DFT results

Within r²SCAN, rhombohedral Ni₃Hf(011̄2) [R3̄m] (outermost layer HfNi, subsurface 2 Ni) is found to have a work function of 4.40 eV.